Simulation summary

Compound  Symmetry  Theory  Result
Tl2NpO2Cl4  C2/m  r²SCAN+rVV10  m*_DOS (electrons) 8.4 m_e; effective density of states at the conduction band edge at 300 K 6.2e+20 cm⁻³; energy separation to the next conduction band of the same spin 0.02 eV; separation between the spin-up and spin-down conduction band minima 0.46 eV; density of states effective mass of holes 23 m_e; hole effective density of states (Nv) at 300 K 2.7e+21 cm⁻³
GaSeBr7  Pc  r²SCAN+rVV10  m*_DOS (electrons) 6.0 m_e; effective density of states at the conduction band edge at 300 K 3.7e+20 cm⁻³; E_CB2 − E_CB1 0.00 eV; hole effective mass 4.7 m_e; density of states effective mass of holes 4.9 m_e; hole effective density of states (Nv) at 300 K 2.7e+20 cm⁻³
Cl₆InPuSr  P3̄1c  r²SCAN+rVV10  m*_DOS (electrons) 16 m_e; effective density of states at the conduction band edge at 300 K 1.6e+21 cm⁻³; energy separation to the next conduction band of the same spin 0.00 eV; separation between the spin-up and spin-down conduction band minima 1.62 eV; density of states effective mass of holes 23 m_e; hole effective density of states (Nv) at 300 K 2.8e+21 cm⁻³
Li₃NaNp₂S₆  C2/m  r²SCAN  m*_DOS (electrons) 14 m_e; effective density of states at the conduction band edge at 300 K 1.4e+21 cm⁻³; energy separation to the next conduction band of the same spin 0.07 eV; hole effective mass 3.3 m_e; density of states effective mass of holes 3.5 m_e; hole effective density of states (Nv) at 300 K 1.6e+20 cm⁻³